Computed values

Task: estimate the LDA against the same structure result for CsOH·2H2O (#99) (compare: structure).
Answer: relative energy ΔE_LDA with respect to the trial's reported lower-energy structure 22 meV/atom